First-principles data

At the LC-ωPBE-D3(BJ)/SMD//B3LYP-D4 level, the aqueous cleavage of the Ga-As bond of Ga(OH)2(H2O)-AsH2 (a cluster model of GaAs) by H3PO4 (2 further explicit waters, etchant at 1 mol/L, a path on which the metal first binds the new group) (remark: this method missed its lab check; the metal has fewer neighbors than in many solids, so may react far more easily than its film; the metal may hold too few waters; ωB97M-V's barriers on metals are below measured ones) shows a Gibbs energy barrier at 25 °C (largest rise from the reactants or any minimum reached first) of 50.1 kJ/mol and a log10 of the Eyring rate per bond in s⁻¹ (25 °C, 1 mol/L of etchant) of 4.0.

According to PBE0-D3(BJ)/SMD//B3LYP-D4, the aqueous cleavage of the Si-O bond of SiF-O at a corner of the cage Si4O6, whose other corners bear H (a cluster model of SiO2) by OH⁻ (3 additional explicit water molecules, 1 M etchant, associative mechanism) (remark: this method missed its lab check) has a Gibbs energy barrier at 25 °C (largest rise from the reactants or any minimum reached first) of 40.8 kJ/mol and a log10 of the Eyring rate per bond in s⁻¹ (25 °C, 1 mol/L of etchant) of 5.6.